With r²SCAN+D3(BJ), we obtain for a (010) slab of YNbO4 (yttrium niobate) (P2/c) (t_film = 10.8 Å) a surface energy σ of 1.7 J m⁻².
With DFT (r2SCAN), we obtain for Zn_Al in Al12W (Im-3) (substituted fraction x = 1/24) an a-axis lattice constant of 7.533 Å, an average nearest-neighbor distance at the 11-coordinate dopant site of 2.804 Å and a ΔV/V (per-atom volumes) of -0.217 %.
With DFT (PBEsol), we obtain for TiRh6Au2 (Immm) a cell volume per atom of 14 Å³/atom.
With DFT (r2SCAN), we obtain for a (010) slab of ordered Mg0.5Hg0.5S (Pna2_1) (t_film = 8.1 Å) an electron affinity of 4.1 eV.
Calculations on HgIrMoNi (I4/mmm) with DFT (r2SCAN) yield a density of states within about 0.4 eV of the Fermi energy of 0.582 states/eV per atom, a VRH shear modulus G of 69.72 GPa, an E_Hill of 186.9 GPa, an enthalpy of mixing ΔH_mix from the P4/mmm end members HgMoIr2 and HgMoNi2 of -8.174 meV per atom, a polycrystalline Poisson's ratio ν (Hill average) of 0.341 and a polycrystalline longitudinal sound velocity of 4.380 km/s.
Calculations on a (010) slab of GaRhY (Pnma) (t_film = 4.3 Å) with r²SCAN+SOC (remark: doubtful) yield a density of states within about 0.2 eV of the Fermi energy of 0.771 states/eV per atom.
Calculations on Zr_Cd in wurtz-stannite CdCu2S4Si (substituted fraction x = 1/4) with hybrid DFT (HSE06) yield a substitution energy of 0.4 eV.
With DFT (r2SCAN), we obtain for IrTa (Pmma) a density of states within about 0.4 eV of the Fermi energy of 0.734 states/eV per atom.
With DFT (PBEsol), we obtain for NbPt5V4 (P4/mmm) a density of states within about 0.2 eV of the Fermi energy of 0.681 states/eV per atom, a VRH shear modulus G of 148.9 GPa, an E_Hill of 376.5 GPa, an elastic stiffness constant C11 of 552.3 GPa, an elastic stiffness constant C12 of 80.88 GPa and an elastic stiffness constant C13 of 168.5 GPa.
Calculations on V_C^0 (site 7 of 8) in ordered Hf0.625Ti0.375C (P1) (supercell size: 48 atoms) with hybrid DFT (HSE06) yield a density of states within about 0.4 eV of the Fermi energy of 0.128 states/eV per atom.
With DFT (r2SCAN), we obtain for Au2SnSrZn (I-4m2) a cell volume per atom of 23 Å³/atom.
Calculations on a (110) slab of La5PtZn4 (P4/mmm) (t_film = 10.5 Å) with DFT (PBEsol) yield a WF of 2.9 eV.
Calculations on V_La^0 (next to 3 Al and 4 Si) in AlLa2Si (Amm2) (supercell size: 48 atoms) with r²SCAN+SOC yield a density of states within about 0.4 eV of the Fermi energy of 0.760 states/eV per atom.
Calculations on K2PdSe2 (Cmc21) with MACE-MPA-0 (machine-learned potential) yield an incompressibility of 25 GPa.
Calculations on Rh2Sn2Sr (P4/nmm) with DFT (PBEsol) (remark: without LO-TO splitting) yield a maximum zone-center phonon frequency (no LO-TO splitting) of 213 cm-1.
Calculations on Au substituting for Ga in chalcopyrite CuGaTe2 (I-42d) (1 in 8) with r²SCAN+SOC (remark: doubtful: it includes the strain energy of another functional's geometry) yield a substitution energy of 1.1 eV.
With DFT (r2SCAN), we obtain for Nb_Mo in A15 GeMo3 (substituted fraction x = 1/24) a substitution energy of -0.6 eV.
Calculations on In2NbO8Ta (C2) with DFT (r2SCAN) yield a formation energy per atom of -2.6 eV/atom.
Calculations on CsSe3Te (P2_1/c) with hybrid DFT (HSE06) yield an a-axis lattice constant of 7.583 Å, a b of 6.865 Å, a c lattice constant of 13.99 Å, a density ρ of 4.569 g/cm³, a mean distance to the closest neighbouring atom of 2.661 Å and a lattice angle β of the conventional cell of 96.78 deg.
With HSEsol, we obtain for the (110) surface of Tl5Br4I (C2/m) (8.9 Å film) a calculated band gap of 3.4 eV.
Calculations on a neutral La-on-Rh antisite in La2Rh3Zn (R-3m) (24-atom cell, from the pure elements) with hybrid DFT (HSE06) (remark: doubtful: it includes the strain energy of another functional's geometry) yield a formation energy of 3.4 eV.
Calculations on ordered Mg3Si1.5Ge0.5 (Amm2) with TM yield a cell volume per atom of 19 Å³/atom.
With HSE06+D3, we obtain for TeSe2 (R-3m) a cell volume per atom of 28 Å³/atom.
Calculations on Ag2Cr2SnS6 (C2/m) with DFT (r2SCAN) yield a formation energy per atom of -0.7 eV/atom.
With r²SCAN+D3(BJ), we obtain for BiSb2ScSe3Te3 (Pm) an average electron effective mass of 0.27 m0.
With HISS, we obtain for Na substituting for Al in chalcopyrite AgAlS2 (I-42d) (1 in 8) a calculated maximum bandgap in the neighbourhood of the Fermi energy of 2.455 eV, a calculated energy gap between occupied and unoccupied states of 0.716 eV, a net spin magnetic moment per cell of 2 μ_B and a max. atomic spin moment ms of 0.249 μ_B. Experimentally, undoped AgAlS2 (chalcopyrite, I-42d) has a band gap of 3.13 eV.
Calculations on a neutral Se vacancy (next to 2 Ta and 1 W) in TaWSe4 (Pmma) (24-atom cell) with rVV10 (remark: doubtful: the average over energy may be far from the value at the Fermi level itself, and can even change the other way) yield a density of states within about 0.4 eV of the Fermi energy of 0.402 states/eV per atom.
Calculations on a two-dimensional crystal of pyrophyllite dehydroxylate (Al2O11Si4) (1 ML) with rVV10 yield an electron affinity of 2.9 eV.
Calculations on Zr4TiIn5 (P4/mmm) with BEEF-vdW yield a density of states within about 0.2 eV of the Fermi energy of 0.727 states/eV per atom.
With BEEF-vdW, we obtain for a (11-20) slab of GaN2NiTi4 (P-6m2) (t_film = 7.4 Å) a calculated band gap of 0.0 eV.
Calculations on GeNb2Ni2Si (Pmc2_1) with DFT (PBEsol) yield a softest optical mode frequency at q = 0 (negative if unstable) of 91.87 cm-1.
With HSE12s, we obtain for O_i^0 in C4OZr8 (P-4m2) (supercell size: 26 atoms) a density of states within about 0.4 eV of the Fermi energy of 0.411 states/eV per atom.